Computed values

## formation of Pt(SiHClCH₃)(CH₃)(CO)₂ from Pt(CH₃)₂(CO)₂ and SiHCl via gas-phase insertion
ωB97X-D3(BJ) results
Pt···C distance for the cleaved bond in the product: 3.51 Å
product Mayer bond order for the broken platinum–carbon bond: 0.00
distance between the newly bonded Pt and Si atoms in the product: 2.35 Å
Mayer's bond order for the new platinum-silicon bond in the reaction product: 0.83
distance between the newly bonded Si and C atoms in the product: 1.87 Å
Mayer's bond order for the new silicon-carbon bond in the reaction product: 1.13

## transition state of the gas-phase protolysis Pt(CH3)2(cod) + CH3CH2OH → Pt(CH3CH2O)(CH3)(cod) + CH4, singlet path; cod: 1,5-cyclooctadiene
ωB97X-D3(BJ) results
length of the Pt-C bond being cleaved: 2.40 Å
Mayer bond order for the Pt-C bond being cleaved: 0.48
length of the H-O bond being cleaved: 1.24 Å
Mayer bond order for the H-O bond being cleaved: 0.40
interatomic distance R(Pt-O) of the incipient bond: 2.27 Å
forming-bond Pt-O Mayer BO: 0.30

## product complex of the gas-phase ligand exchange PtH(MeCp)(CH3)2 + AlH3 → PtH2(MeCp)(CH3) + AlH2(CH3), singlet
ωB97X-D3(BJ) results
platinum–carbon distance for the bond that the reaction cleaves: 3.77 Å
MBO(Pt–C) for the bond broken during the reaction: 0.00
aluminum–hydrogen distance for the bond that the reaction cleaves: 2.08 Å
MBO(Al–H) for the bond broken during the reaction: 0.16
Pt–H distance (bond formed in the reaction): 1.57 Å
Mayer bond order (MBO) of the Pt–H bond created during the reaction: 0.70

## reactant complex of the gas-phase ligand exchange PtH(MeCp)(CH3)2 + BH3 → PtH2(MeCp)(CH3) + BH2CH3, singlet
ωB97X-D3(BJ) results
platinum–carbon distance for the bond that the reaction cleaves: 2.06 Å
MBO(Pt–C) for the bond broken during the reaction: 0.96
boron–hydrogen distance for the bond that the reaction cleaves: 1.20 Å
MBO(B–H) for the bond broken during the reaction: 0.98
Pt–H distance (bond formed in the reaction): 2.86 Å
Mayer bond order (MBO) of the Pt–H bond created during the reaction: 0.00